First-principles data

DFT (r2SCAN) gives Ir<sub>4</sub>Si<sub>5</sub> (P-4c2) a formation energy from the elements of -0.68 eV atom⁻¹.